Crystal, Symmetry, Functional, Result
Cr₃Ni₃Pd, #123, r²SCAN, E_form 0.0 eV atom⁻¹
Sr₃Fe₄O₉, #6, GGA-PBEsol, atomic volume 14 Å³/atom
ThCu₅Sb₃, #11, r2SCAN+rVV10, net magnetization 0.0 Bohr magnetons per atom
Zr₂As₂Te, #164, r2SCAN+rVV10, E_form -1.1 eV atom⁻¹